Calculated properties

| crystal | space group | functional | reciprocal of the direction-averaged inverse hole effective mass [m_e] |
|---|---|---|---|
| MgAu₂SiTe₄ | I4̄ | DFT (r2SCAN) | 0.171 |